[HSE06+BSE] monoclinic AlNbO₄ (aluminum orthoniobate) (space group C2/c, monoclinic): binding energy of the lowest direct exciton = 0.496 eV, energy of the lowest bright exciton = 4.081 eV, refractive index at 589 nm with excitons = 2.410
[HSE06+BSE] trigonal SrPbF₆ (strontium hexafluoroplumbate(IV)) (space group P312, trigonal), using the SrSnF₆ cell parameters: binding energy of the lowest direct exciton = 2.939 eV, energy of the lowest bright exciton = 3.639 eV, refractive index at 589 nm with excitons = 1.619
[HSE06+BSE] triclinic SO₂ (sulfurous anhydride) (space group P1, triclinic), under 1 GPa: binding energy of the lowest direct exciton = 3.418 eV, energy of the lowest bright exciton = 3.457 eV
[HSE06+BSE] monoclinic Ca1 N2 O8 Sn1 (space group C2/m, monoclinic): binding energy of the lowest direct exciton = 0.942 eV, refractive index at 589 nm with excitons = 1.849
[HSE06+BSE] thortveitite-type scandium digermanate (space group C2/m, monoclinic), +1.5% biaxial strain parallel to (100): binding energy of the lowest direct exciton = 0.910 eV, energy of the lowest bright exciton = 5.379 eV, refractive index at 589 nm with excitons = 1.956; vs lab value: unstrained Sc2Ge2O7 (C2/m): refractive index 1.847
[HSE06+BSE] CsNa2BiBr6 (space group R3): binding energy of the lowest direct exciton = 1.373 eV, energy of the lowest bright exciton = 3.183 eV, refractive index at 589 nm with excitons = 2.111
[HSE06+BSE] H2Sb2ZrO6 (space group P-3m1): binding energy of the lowest direct exciton = 0.951 eV, energy of the lowest bright exciton = 4.303 eV, refractive index at 589 nm with excitons = 1.979
[HSE06+BSE] monoclinic F8 Sn2 Zr1 (space group C2/m, monoclinic), +1.2% biaxial strain parallel to (001): binding energy of the lowest direct exciton = 0.956 eV, energy of the lowest bright exciton = 4.332 eV, refractive index at 589 nm with excitons = 1.892